DFT results

Within r2SCAN, a neutral nitrogen vacancy defect (site 2 of 4) in Ti3Zr5N8 (No. 35) (32-atom cell) is found to have a mean outward relaxation of the nearest neighbours around the defect of 0.074 Å and a greatest distance moved by any host atom of 0.140 Å.

A neutral Fe vacancy in TbFe4Al8 (I4/mmm) (26-atom cell) was studied in PBEsol, where its mean outward relaxation of the nearest neighbours around the defect equals 0.010 Å and its greatest distance moved by any host atom equals 0.062 Å.

Within r2SCAN, a neutral As vacancy (site 4 of 5) in Al7P2As5 (Cm) (42-atom cell) is found to have a mean outward relaxation of the nearest neighbours around the defect of -0.247 Å and a greatest distance moved by any host atom of 0.493 Å.

A neutral In vacancy (site 5 of 6) in In3PAs2 (Cm) (36-atom cell) was studied in r2SCAN, where its mean outward relaxation of the nearest neighbours around the defect equals -0.187 Å and its greatest distance moved by any host atom equals 0.283 Å.

Within r2SCAN, a neutral aluminum vacancy defect (site 2 of 2) in Al2BeTe4 (No. 82) (35-atom cell) is found to have a mean outward relaxation of the nearest neighbours around the defect of -0.427 Å and a greatest distance moved by any host atom of 0.618 Å.

A neutral oxygen vacancy defect (next to 2 Ge and 1 Si) in GeSiO4 (No. 109) (48-atom cell) was studied in r2SCAN, where its mean outward relaxation of the nearest neighbours around the defect equals -0.139 Å and its greatest distance moved by any host atom equals 0.474 Å.

Within r2SCAN, a neutral Pt vacancy (next to 6 Au and 6 Pt) in Pt5Au4 (I4/mmm) (27-atom cell) is found to have a mean outward relaxation of the nearest neighbours around the defect of -0.049 Å and a greatest distance moved by any host atom of 0.127 Å.

A neutral Co vacancy (next to 2 Al and 10 Co) in Co5Al (P-62m) (36-atom cell) was studied in r2SCAN, where its mean outward relaxation of the nearest neighbours around the defect equals -0.034 Å and its greatest distance moved by any host atom equals 0.200 Å.